{"formula": "Cs3Ag2Br2Cl3", "sg": "I4/mmm", "xc": "r²SCAN+rVV10", "electron effective mass [electron masses]": 0.36}
{"formula": "MnIn2SbSe6", "sg": "C2/c", "xc": "r²SCAN+rVV10", "field gradient Vzz (Mn) [×10²¹ V/m²]": -0.08, "field gradient's asymmetry (Mn)": 0.28, "quadrupole coupling size (Mn) [MHz]": 0.664, "highest NQR line (Mn) [MHz]": 0.196, "field gradient Vzz (In) [×10²¹ V/m²]": 6.33, "field gradient's asymmetry (In)": 0.28}
{"formula": "Ta2V3Ir", "sg": "P63/mmc", "xc": "DFT (r2SCAN)", "resistivity times mean free path along worst axis [×10⁻¹⁶ Ω m²]": 21.7}
{"formula": "Au2S", "sg": "P4/nmm", "xc": "hybrid DFT (HSE06)", "calculated least direct gap [eV]": 1.06, "calculated band gap with spin-orbit coupling [eV]": 0.00}
{"formula": "PrZn2Al2", "sg": "I4/mmm", "xc": "DFT (r2SCAN)", "states at the Fermi level [per eV per atom]": 0.27}
{"formula": "BaNi3", "sg": "P63/mmc", "xc": "DFT (r2SCAN)", "permittivity at 633 nm (ε1)": -0.17, "permittivity at 633 nm (ε2)": 15}
{"formula": "Rb3Cu2F6", "sg": "I4/mmm", "xc": "DFT (r2SCAN)", "site moments (Cu) [μB]": 0.43}
{"formula": "Cu5As", "sg": "Cmme", "xc": "DFT (r2SCAN)", "reflectance (450 nm) [%]": 61, "reflectance (550 nm) [%]": 66, "reflectance (633 nm) [%]": 69, "reflectance (650 nm) [%]": 70}
{"formula": "Ca3Cu2Sn4", "sg": "C2/m", "xc": "DFT (r2SCAN)", "mean interband ε2 from 800 to 2500 nm": 15}
{"formula": "C30H24CuN6O10S2", "sg": "P-1", "xc": "r²SCAN+rVV10", "hole mass (at 5° from b) [m_e]": 9.6, "hole mass (at 14° from c) [m_e]": 41}
{"formula": "TiVW14", "sg": "Cmmm", "xc": "DFT (r2SCAN)", "mean Bader basin volume (Ti) [Å³]": 9.3, "mean Bader basin volume (V) [Å³]": 10.4, "mean Bader basin volume (W) [Å³]": 16.5}
{"formula": "Na3AgF7", "sg": "Cm", "xc": "DFT (r2SCAN)", "mean spins with what they induce (Ag) [μB]": 1}